Calculated properties

Calculations on Ag migration by the interstitial mechanism in IrO2 (space group P42/mnm) with PBEsol on r²SCAN geometries (remark: not checked against measurements; a structure wasn't relaxed in its final electronic state) yield a migration energy along [001] of 0.04 eV, a 3D migration barrier of 2.52 eV and a solution energy at the highest saddle point, relative to bulk Ag of 5.90 eV.
Calculations on a Ta atom (in C8H19N2Ta; bonded to 2 N, and to 2 O of the surface) of the adsorbed product of the step O-H* + O-Ta(NtBu)(NEt2)2* → (O)2Ta(NtBu)(NEt2)* + HNEt2 (earlier: Ta(NtBu)(NEt2)3 binds at O-H and loses NEt2 as HNEt2) on amorphous Ta2O5 with 4.7 OH per nm² (coverage 0.79 per nm²) with PBEsol ΔSCF on r²SCAN+rVV10 geometries (remark: not checked against measurements; one small patch, and a learned potential made the glass; the surface is metastable, as it has a lower form; the product may have lower forms; less sure for a transition metal in a compound) yield a core-level Ta 4f7/2 binding-energy shift (relative to Ta bonded to 4 N in gaseous Ta(NtBu)(NEt2)3) of 0.11 eV.
Calculations on an O atom (bonded to 1 In, 1 Ga and 2 Zn; 3.12 Å from the defect) at interstitial H (charge -1; as H on metal; nearest metals In at 2.0 Å, In at 2.0 Å, Zn at 2.6 Å, Zn at 3.0 Å and Ga at 3.2 Å) in amorphous In-Ga-Zn oxide (In:Ga:Zn = 5:1:3) with r2SCAN (remark: not checked against measurements; a learned potential made the glass; usually not the lowest form at this charge; without the cell's charged background, about 0.2 eV higher per unit of positive charge; with the core hole its sign may differ) yield an initial-state contribution to the O 1s binding energy shift from the average over O atoms in the defect-free film of 0.88 eV and an initial-state O 1s core-level binding energy shift relative to the same atom in the defect-free structure of 0.05 eV.
With r²SCAN+rVV10, we obtain for a slab of hexagonal wurtzite Zn0.67Mg0.33O(0001) in contact on both sides with the N-terminated surface of short-circuited WN(0001) electrodes (8 cation planes thick, ordered alloy with zigzag chains of the rarer cation, NiAs-type WN strained to fit the film, abrupt single-domain model, at the interface that the polarization points away from) (remark: not checked against measurements; an electrode reconstructed) a distance between the film's outermost cation plane and the first electrode plane of 2.28 Å, an interface-plane rumpling on the electrode side of 0.09 Å, a Bader charge per unit area of the electrode half nearer the interface of -1.04 e/nm², an avg. Bader charge, outermost film O of -1.15 e and a height of the film's outermost O atom relative to its last cation plane of 0.83 Å.
Calculations on Cu substituting for Si at the Si core of a 90° Shockley partial in CSi (space group F-43m, No. 216) (Burgers vector 1/6⟨112⟩, line along ⟨110⟩, glide plane (111), core structure: glide set, with the double-period reconstruction, one defect per 12.3 Å of line) with HSE06 on r²SCAN geometries (remark: the same calculation in r2SCAN missed its lab check in Si) yield a dislocation binding energy for a Fermi level 0.64 eV above the valence band maximum, positive if attractive of 3.22 eV and a dislocation binding energy for a Fermi level 2.23 eV above the valence band maximum, positive if attractive of 2.33 eV.
Calculations on Ga on As's site next to N on As's site in zinc-blende GaAs (space group F-43m) (charge 0, spin 1, about Cs symmetry, nucleus: As with 4 Ga at 2.45 to 2.52 Å, 3.91 Å from the atom with the most spin, mean of 2 alike) with PBEsol on HSE06 geometries (remark: the ground state is unsure) yield a ⁷⁵As NQCC of 28.1 MHz and a N↑ − N↓ in the atom's Voronoi cell of 0.056 electrons.
With HSE06-D3(BJ)//r²SCAN+rVV10 with a ωB97M-V cluster correction, we obtain for the reaction O-H* + Ta(OEt)5 → O-Ta(OEt)4* + EtOH (first ligand exchange) on α-cristobalite SiO2(101) with 4.9 single silanols per nm² (1.63 nm² cell) (remark: r2SCAN+rVV10 missed its lab check on barriers) a reaction barrier with respect to the adsorbed initial state of 0.06 eV, a ΔE_TS (vs. separated reactants) of -1.63 eV and a back-reaction barrier from the surface-bound products of 0.56 eV.
Calculations on the reaction Sn* + 4 F* + 4 H2(g) → Sn vacancy + SnH4(g) + 4 HF(g) at a top Sn atom (originally bonded to 5 O and 1 F) on rutile SnO2(110) fluorinated to a coverage of 9.3 F atoms/nm² (1.29 nm² supercell) with r²SCAN+rVV10 (remark: this method missed its lab check on which materials etch; sensitive to the slab's thickness; the last uptake includes an O atom's return to its site) yield an energy of the overall reaction per atom removed of 7.51 eV.
With r²SCAN+rVV10 with HSE06 band edges + a hydrogenic model with r²SCAN's band mass, we obtain for Sn_Bi in BiSbTe3 (space group P2/m, No. 10) (atomically ordered alloy) (remark: an unsure finite-size correction; spin-orbit coupling matters here, and is left out; this method missed its lab check) an acceptor level (0/-) above E_v of 0.00 eV and an acceptor level (0/-) below E_c of 0.60 eV.
Calculations on an In atom (bonded to 5 O; 3.97 Å from the defect) at an O vacancy (charge 0; the missing O was bonded to 1 In, 1 Ga and 2 Zn; nearest metals Ga at 1.6 Å, Zn at 1.7 Å, In at 2.1 Å, Zn at 2.6 Å and Ga at 3.3 Å) in In-Ga-Zn oxide (amorphous, 1:1:4 metal atomic ratio) with LAK on r²SCAN geometries (remark: such values missed their lab check, which had only other elements; a learned potential made the glass) yield a ¹¹⁵In quadrupolar coupling constant C_Q of 66 MHz.
With rev-vdW-DF2, we obtain for the reaction Rh(CH2CHCH2)(CO)2* → Rh(CO)2* + CH2CHCH2* on Rh(211) precovered with 11.2 H per nm² (1.07 nm² cell) (remark: this method missed its lab check on clean surfaces' barriers; it binds differently on the clean surface; the clean surface's value is doubtful) a transition-state energy relative to that on the clean surface, both referenced to the gas phase of 1.35 eV.
With r²SCAN+rVV10, we obtain for Sc/H co-substituted tetragonal HfO2 of space group P42/nmc, with Sc on 6.25% of cation sites and H on 3.12% of anion sites (σ = 0, single SQS configuration, Hf30Sc2O62H2) a V per cation of 32.90 Å³.
With HSE06 on r²SCAN geometries, we obtain for an O atom (bonded to 2 In and 1 Ga; 3.13 Å from the defect) at interstitial H (charge -1; as a hydroxyl; nearest metals In at 2.5 Å, In at 2.7 Å, In at 2.8 Å, In at 3.2 Å and In at 3.3 Å) in In-Ga-Zn oxide (amorphous, 4:1:1 metal atomic ratio) (remark: such values missed their lab check; a learned potential made the glass; metals trap two of the electrons, and in HSE06 such forms are almost never as stable as charge +1; includes a lasting rearrangement of the glass) an oxygen-17 quadrupolar coupling C_Q of 5.73 MHz.
With PBEsol on r²SCAN+rVV10 geometries, we obtain for Sr-deficient perovskite SrHfO3 with 1 Sr-site vacancy and 2 Sr-site Nd per 8 f.u. (lowest in energy of the configurations tested, no applied stress, space group Pm, referred to pseudocubic axes a ≤ b ≤ c) (remark: not checked against measurements) an a-axis Born effective charge averaged over the Nd atoms of 4.10 e, a mean neodymium dynamical effective charge along the b axis of 3.66 e, an average c-axis Born charge of neodymium of 3.79 e, an a-axis Born effective charge averaged over the Sr atoms of 2.46 e, a mean strontium dynamical effective charge along the b axis of 2.49 e and an average c-axis Born charge of strontium of 2.58 e.
Calculations on a Ga atom (bonded to 4 O at 1.81 to 1.90 Å) (the 3rd highest in coupling of 3 such) in amorphous Ga-Zn oxide (Ga:Zn = 1:1) (defect-free, quenched sample 3) with HSE06 on r²SCAN geometries (remark: such values missed their lab check; a learned potential made the glass) yield a ⁷¹Ga quadrupolar coupling constant C_Q of 15.9 MHz.
With PBEsol (partly with r²SCAN force constants) + T-matrix and Boltzmann transport, we obtain for Pd on Mg's site in MgO (space group Fm-3m) (neutral, 2 unpaired electrons, 1e20 defects/cm³) (remark: the same calculation in r2SCAN missed its lab check; leaves out scattering by the defect's spin or reorientation) an average rate of phonon scattering by defects at 2 THz of 1.6 ns⁻¹, an average rate of phonon scattering by defects at 3 THz of 14 ns⁻¹, an average rate of phonon scattering by defects at 4 THz of 130 ns⁻¹, an average rate of phonon scattering by defects at 6 THz of 100 ns⁻¹, an average rate of phonon scattering by defects at 8 THz of 48 ns⁻¹ and an average rate of phonon scattering by defects at 12 THz of 95 ns⁻¹.